Calculated properties

the aqueous cleavage of the Si-N bond of SiH(NH2)2-NHSiH3 (a cluster model of hydrogen-rich nitride or polysilazane) by OH⁻ (3 further explicit waters, etchant at 1 mol/L, an alternative to the lowest path found, associative path) was studied in PBE0-D3(BJ)/SMD//B3LYP-D4 (remark: this method missed its lab check; ωB97M-V's Si-N barriers are far below those from measured etch rates), where its activation free energy at 25 °C (largest rise from the reactants or any earlier minimum) equals 56.3 kJ mol⁻¹.
the aqueous cleavage of the Si-Si bond of Si(SiH3)(OH)F-SiH3 (a cluster model of silicon) by HF2⁻ (3 further explicit waters, etchant at 1 mol/L, an alternative to the lowest path found, associative path) was studied in r2SCAN-D4/SMD//B3LYP-D4 (remark: this method missed its lab check), where its activation free energy at 25 °C (largest rise from the reactants or any earlier minimum) equals 56.9 kJ mol⁻¹.